Calculated properties

GeSe4Sn, atomically thin sheet / HSEsol / electron affinity χ 5.55 eV
karrooite (MgO5Ti2), (001) surface, thickness t = 15.2 Å / DFT-LDA / electron affinity χ 4.51 eV
Br2CrI, atomically thin sheet / DFT (PBEsol) / electron affinity χ 4.52 eV
monoclinic AlGaO3, (110) surface, thickness t = 11.6 Å / DFT-LDA / electron affinity χ 4.31 eV
monoclinic AlInN2 (Cm), (010) surface, thickness t = 5.0 Å / BLYP+D3 / electron affinity χ 4.00 eV
tetradymite (Bi2STe2), atomically thin sheet, 1 layer thick / r2SCAN+rVV10 / electron affinity χ 4.48 eV
Ruddlesden-Popper MnO4Sr2, (001) surface, thickness t = 18.8 Å / r2SCAN meta-GGA (remark: not the ground state) / electron affinity χ 3.75 eV
Al4S2SeTe, atomically thin sheet / DFT (PBEsol) (remark: doubtful) / electron affinity χ 3.98 eV
vacancy-ordered double perovskite Cl6Cs2Ti, (111) surface, thickness t = 5.9 Å / DFT (PBEsol) / electron affinity χ 4.28 eV
orthorhombic MoSe4W (Pmma), atomically thin sheet, layer count 2 / optB88-vdW / electron affinity χ 4.05 eV
hexagonal CaCdGeP2 (P63mc), (11-20) surface, thickness t = 5.9 Å / DFT (PBE) / electron affinity χ 4.59 eV
rhombohedral CdPb4STe4 (R3m), (11-20) surface, thickness t = 4.4 Å / HSE06 hybrid DFT / electron affinity χ 3.42 eV